DFT-HSE06 gives a Si atom (bonded to 4 O at 1.58 to 1.83 Å; 0.0 Å from the defect's centre; 1.0 Å into the amorphous SiO2 from the interface) at a Si dangling bond (backed by three O) (charge +1; 1.0 Å into the amorphous SiO2 from the interface) in a stack of SiO2/Si(111) (model 2) (remark: one small model of the interface) a ground-state intrinsic atomic orbital charge q_IAO of Si of 1.82 e.

DFT-HSE06 predicts that a Si atom (bonded to 4 C at 1.84 to 1.88 Å; bonded to the added C; 5.8 Å into the 4H-SiC from the interface at the Si face (0001) of 4H-SiC) at interstitial C (charge +1; spin moment 1 μB; 6.8 Å into the 4H-SiC from the interface at the Si face (0001) of 4H-SiC) in a stack of SiO2 on the polar faces of 4H-SiC (remark: one small model of the interface) has a ground-state intrinsic atomic orbital charge q_IAO of Si of 1.10 e.

DFT-HSE06 gives a Si atom (bonded to 4 O at 1.61 to 1.67 Å; 4.1 Å from the defect's centre; 1.2 Å into the amorphous SiO2 from the interface) at an O vacancy with added N (charge +5; 0.9 Å into the amorphous InGaZnO4 from the interface) in a stack of non-crystalline SiO2 layer over a non-crystalline InGaZnO4 underlayer (remark: one small model of the interface; includes a wider rearrangement of the stack; an unsure alignment; atoms move off their sites) a ground-state intrinsic atomic orbital charge q_IAO of Si of 1.79 e.